DFT results

HSE06 run on CuAuTeSe3 (space group P21/m) finished: cell volume per atom = 24.8 Å^3/atom
r2SCAN run on Mg3K2S4 (space group P2/c) finished: mass per unit volume = 2.04 g cm⁻³, energy relative to the most stable decomposition products = 9 meV/atom, atomization energy per atom = 3.65 eV atom⁻¹
Boltzmann equation in r²SCAN+rVV10, with Bi's mass set to 121.8 run on manganese bismuth selenide (Bi2MnSe4) (space group C2/m), temperature: 300, mass of: Bi, mass: 121.8 finished: mean relative phonon linewidth at room temperature (BTE, r2SCAN, one element's mass changed) = 3.60 %, relative coherence contribution to the lattice thermal conductivity at room temperature (BTE, r2SCAN, one element's mass changed) = 20.00 %, four-phonon contribution to the total scattering rate of heat-carrying phonons at room temperature with one element's mass modified (BTE, r2SCAN) = 9.0 %, Λ50 at room temperature (phonon BTE, r2SCAN, mass of one element changed) = 10.5 nm
r²SCAN+rVV10 with independent particles and HSE06's gap, where absorption reaches 1 per μm run on Ge4TeSe3 (space group Pmn21) (remark: by direct transitions alone, 0.10 eV above the indirect gap) finished: optical absorption edge taken at α = 1 μm⁻¹ = 0.99 eV
r²SCAN's bands fitted to HSE06's (with spin-orbit coupling) run on Zr3Y4O12 (space group P-1) finished: band-gap energy of the bands employed, from HSE06 with spin-orbit coupling (SOC) = 5.87 eV
r²SCANh run on TaRbS5 (space group P21/c) finished: calculated lowest direct bandgap = 2.52 eV, calculated Eg^SOC = 2.42 eV, mass per unit volume = 4.02 g cm⁻³, energy relative to the most stable decomposition products = -9 meV/atom
Boltzmann equation in r²SCAN+rVV10 run on Zn3Al2Te6 (space group C2), temperature: 300 finished: κl,avg (300 K, phonon BTE, r2SCAN) = 5.97 W/m-K, smallest principal value of the lattice thermal conductivity tensor at room temperature from the Boltzmann transport equation with r²SCAN = 5.18 W/m-K, ratio of largest to smallest principal lattice thermal conductivity at room temperature from the phonon Boltzmann equation at the r²SCAN level = 1.25, average relative linewidth ⟨Γ/ω⟩ at room temperature from the r2SCAN phonon Boltzmann equation = 0.90 %, r2SCAN BTE coherent share of κ_lat at room temperature = 1.09 %
r2SCAN run on Mn2ZnS4 (space group Fd-3m) finished: mass per unit volume = 3.89 g cm⁻³, energy relative to the most stable decomposition products = 38 meV/atom, atomization energy per atom = 3.71 eV atom⁻¹, total density of states (TDOS) at EF = 0.43 per eV per atom
r2SCAN run on BaCaSn (space group Pnma) finished: phononic thermal conductivity κph parallel to the crystallographic a axis at room temperature from the BTE at the r2SCAN level = 1.50 W/m-K, lattice thermal cond. κ_latt ∥ b (T = 300 K, r2SCAN, Boltzmann eq.) = 1.78 W/m-K, c-axis lattice thermal conductivity at room temperature from the Boltzmann transport equation with r2SCAN = 1.50 W/m-K, phonon MFP at 50% of cumulative κL at room temperature from the Boltzmann transport equation with r2SCAN = 26.4 nm, isotopically pure average lattice thermal conductivity at room temperature (r2SCAN, BTE) = 1.62 W/m-K, four-phonon scattering rate of heat-carrying phonons normalized to their total rate at room temperature (Boltzmann equation, r2SCAN functional) = 10.6 %
G₀W₀@r²SCAN run on diamond (carbon) finished: onset energy of fast electron-initiated impact ionization (G0W0) = 12.75 eV, calculated G0W0 band gap used for the impact ionization rates = 5.77 eV, onset energy of fast impact ionization for holes (G0W0) = 12.4 eV, G0W0 quasiparticle lifetime of electrons 15 eV above the conduction band minimum = 2.86 fs; vs experiment: band gap = 5.48 eV (diamond, 298 K)
r²SCAN+rVV10 run on Ga2Mg2TeS4 (space group P-3m1) finished: magnetic moment = 0.00 μB/atom
r2SCAN run on InCu2Ca (space group Pmma) finished: shear elastic modulus = 33 GPa, tensile modulus = 86 GPa
HSE06 run on antifluorite potassium sulphide finished: calculated lowest direct bandgap = 3.57 eV
r²SCAN+DMFT at 600 K run on NaWO3 (space group Pm-3m) (remark: with mostly assumed scattering) finished: κe(600 K) from paramagnetic DMFT = 46.0 W/m-K
r2SCAN run on SnCd3Ba2 (space group Fmmm) finished: mass per unit volume = 6.08 g cm⁻³, energy relative to the most stable decomposition products = 18 meV/atom, atomization energy per atom = 2.26 eV atom⁻¹, total density of states (TDOS) at EF = 0.57 per eV per atom
r2SCAN run on (100) Mo4AlS8 surface (space group F-43m) finished: E_surf = 0.47 J m-2
r2SCAN run on lead bismuth oxyiodide (PbBiO2I) (space group I4mm) finished: electronic contribution to the dielectric constant from r2SCAN = 6.76
r2SCAN run on A15 NiV3 finished: RMS Fermi velocity vF,rms = 1.81 10⁵ m/s, a-axis plasma frequency = 2.52 eV, plasma frequency ωp along b = 2.52 eV, plasma frequency along the c axis = 2.52 eV
r2SCAN run on orthorhombic Cu8SiS6 finished: magnetic moment = 0.00 μB/atom
r²SCAN+rVV10 run on GaPrTe2 (space group Cmcm) (remark: 4f moments left out) finished: magnetic moment = 0.00 μB/atom
r2SCAN run on Nb11W5 (space group Pm-3m) finished: bulk elastic modulus = 214 GPa
r²SCAN+U run on SrBiFeTiO6 (space group R3) finished: maximum atomic magnetic moment μ_max = 3.97 Bohr magnetons, spontaneous magnetization = 0.00 T, energy change from FM to the most stable non-FM ordering = -13 meV per magnetic atom
Boltzmann equation in r²SCAN run on indium titanate (In2TiO5) (space group Pnma) finished: r2SCAN BTE coherent share of κ_lat at room temperature = 15.09 %, average relative linewidth ⟨Γ/ω⟩ at room temperature from the r2SCAN phonon Boltzmann equation = 3.47 %, κl,avg (300 K, phonon BTE, r2SCAN) = 5.25 W/m-K, direction-averaged κL (r2SCAN, 300 K, 20 nm grains) = 2.45 W/m-K
r2SCAN run on (0001) Cu3TbS3 surface (space group R-3) (remark: 4f levels left out) finished: valence band maximum below the vacuum level = 4.42 eV